crystal & symmetry & system & theory & remark & equilibrium activation energy of diffusion by P vacancies, from its most stable site (Mo-rich) [eV] & equilibrium activation energy of diffusion by P vacancies, from its most stable site (P-rich) [eV] \\
\hline
Mo1 P1 & P-6m2, hexagonal & Au impurity, element-rich limits at μ$_i$ = μ$_i$(pure element) or where a vacancy formation energy reaches zero, other compounds neglected & RPBE on r2SCAN geometries & the same calculation in r2SCAN missed its lab check & 3.11 & 5.49 \\